Computed values

Q: What does HSE give for a near-interface As vacancy at Al2O3 on cation-terminated In0.5Ga0.5As(001) (IF 1, upper cation-terminated (001) In0.5Ga0.5As face against Al2O3, depth 2.0 Å in In0.5Ga0.5As, NN: 2 Ga, 2 In) (remark: one site in one model; one charge is only metastable; includes a wider rearrangement of the stack; not converged with the cell's size; this method missed its lab check)?
A: The -1/-3 trap level above the In0.5Ga0.5As valence band edge is 1.60 eV, the trap depth below the In0.5Ga0.5As conduction band edge, -1/-3 transition is -1.08 eV, the Et − Ev (-1/-3), a-Al2O3 is 3.97 eV, the separation between the amorphous Al2O3 conduction-band edge and the -1/-3 trap level, EC − Et is 1.46 eV, the -2/-3 trap level above the In0.5Ga0.5As valence band edge is 1.27 eV and the trap depth below the In0.5Ga0.5As conduction band edge, -2/-3 transition is -0.75 eV.

Q: What does HSE give for an As vacancy near the interface of pseudomorphic In0.5Al0.5As on In0.5Ga0.5As(001) (in the In0.5Al0.5As, 8.1 Å away from interface 2, site bonded to 2 aluminum and 2 indium atoms) (remark: one site in one model; one charge is only metastable; the defect moves or rebonds away from this site; includes a wider rearrangement of the stack; not converged with the cell's size; this method missed its lab check)?
A: The -2/-3 trap level above the In0.5Ga0.5As valence band edge is 1.10 eV, the trap depth below the In0.5Ga0.5As conduction band edge, -2/-3 transition is -0.59 eV, the -2/-3 trap level above the In0.5Al0.5As valence band edge is 1.33 eV and the trap depth below the In0.5Al0.5As conduction band edge, -2/-3 transition is 0.01 eV.